InBiO4 (indium bismuth oxide) (Cmmm), (001) biaxial strain, ε = -0.75%; r2SCAN+D3(BJ); volume 13.1 Å3/atom
Y-Rh-Sn compound YRh3Sn2 (P6mm); HSE06; formation energy per atom -0.91 eV per atom
ordered AuSn0.5Ge0.5Br3 (R-3); r2SCAN (remark: doubtful: the cell's symmetry or starting geometry may have kept it from a lower structure); average electron effective mass 0.27 m0
LuYO3 (lutetium yttrium oxide) (P21/m); LDA; computed smallest direct gap 2.232 eV
CaZn3SeTe3 (R3m), (0001) biaxial strain, ε = +0.8%; r2SCAN; frequency of the lowest Γ-point optical mode (negative values denote imaginary frequencies) 22.19 cm-1; one-third of the trace of the high-frequency dielectric tensor 6.552; directionally averaged long-wavelength refractive index 2.560
Mg4RhAg (P4/mmm), at 3 GPa; MS-B86bl; volume 17.6 Å3/atom
Ga4AlInN4SbP (Cm); r2SCAN+SOC; formation energy per atom -0.23 eV per atom
Nb3Pt4 (I4/mmm); MACE-MPA-0 (machine-learned potential); single-crystal elastic constant C44 85.43 GPa; ν_H 0.401